formula & symmetry & system & theory & remark & result & experiment \\
\hline
BaCa$_2$LaCu & P4/mmm & neutral La self-interstitial ($\mathrm{La_{i}}$), 30 atoms per supercell & HSE06 & - & mean density of states in a window of roughly ±0.4 eV centred on E$_F$ 0.961 states/eV per atom & - \\
Ti$_2$NbRu$_6$Al$_3$ & P$\bar{3}$m1 & neutral Nb on the Ru site (NbRu) (next to 4 Al, 3 Nb and 1 Ti), 36 atoms per supercell & r2SCAN+SOC & - & mean density of states in a window of roughly ±0.4 eV centred on E$_F$ 0.525 states/eV per atom & - \\
wurtzite ZnO & P6$_3$mc & substitutional Se on the Zn site (SeZn), 1 out of 18 & HSE06 & - & theoretical max. energy gap near E$_F$ 1.812 eV; theoretical HOMO-LUMO gap 1.812 eV & undoped ZnO (adamantine, P63mc): band gap 3.3 eV (300 K) \\
Tl2Cu2GeTe4 & Fmm2 & neutral Te vacancy (site 2 of 2), 36-atom cell & r2SCAN & - & mean radial displacement of the defect's first coordination shell (positive outward) 0.269 angstrom; largest displacement of a host atom 0.675 angstrom & - \\
L12 TaRh$_3$ & Pm$\bar{3}$m & (111) facet, 8.9 Å thick & PBEsol & - & work function Φ 5.0 eV & - \\
Hf$_2$TiN & Immm & (010) facet, 6.1 Å thick & MS0 & - & work function Φ 3.3 eV & - \\
LaAu$_2$Ge$_2$ & I4/mmm & substitutional Ag on the Au site (AgAu), 1 out of 10 & PBEsol & - & mean density of states in a window of roughly ±0.4 eV centred on E$_F$ 0.287 states/eV per atom & - \\
MgZr$_{12}$Al$_3$ & P4/mmm & substitutional Ge on the Al site (GeAl) (site 1 of 2), 1 out of 6 & PET-OMat-S (machine-learned potential) & - & substitution energy E$_{sub}$ -0.3 eV & - \\
NdRh2Ge2 & I4/mmm & (100) surface, 4.1 Å film & PBEsol+SOC & - & magnetic moment 0.7 Bohr magnetons per atom & - \\
Y$_3$Sc$_2$InN$_6$ & C2 & substitutional Sr on the Y site (SrY) (site 1 of 3), 1 out of 9 & PBEsol & - & substitution energy E$_{sub}$ 3.9 eV & - \\
Pb4SnS5 & I4/m & (100) surface, 18.6 Å film & LDA & doubtful: the cells may differ in a second way, such as a distortion that only some of them made, so their differences needn't come from the stated change & electron affinity χ 3.9 eV & - \\
Ti$_9$InGa$_2$N$_3$ & P$\bar{3}$m1 & - & SevenNet-0 (machine-learned potential) & - & bulk modulus B$_0$ 148 GPa & - \\
Ba$_2$La$_2$ZnW$_2$O$_{12}$ & R$\bar{3}$ & neutral W self-interstitial ($\mathrm{W_{i}}$), 38 atoms per supercell & r2SCAN & - & total spin moment m$_s$ of the cell 2 μ_B & - \\
Ca$_2$LaBiO$_6$ & R$\bar{3}$ & - & PBEsol & - & average volume per atom 15 Å³ per atom & - \\
PtNi$_2$Cu$_3$ & Cm & - & vdW-DF-C09 & - & mean density of states in a window of roughly ±0.2 eV centred on E$_F$ 1.019 states/eV per atom & - \\
V4MoRh5 & P4/mmm & - & PBEsol & - & formation enthalpy -0.3 eV/atom & - \\